Simulation summary

Q: What does GGA-PBEsol give for monoclinic ordered Al0.25Ga0.75P0.25Sb0.75 (Pm)?
A: The highest zone-centre vibration of the computed cell is 380.3 cm⁻¹ and the energy of mixing from Ga4PSb3 and Al4PSb3 in the Amm2 structure is 1.780 meV/atom.

Task: estimate the r2SCAN meta-GGA result for a sheet of Ga2TeS.
Answer: highest zone-centre vibration of the computed cell 311.9 cm⁻¹